DFT results

K2PbCd2Te4 [C2/m] was studied in DFT (PBEsol), where its effective mass of electrons equals 0.26 m0.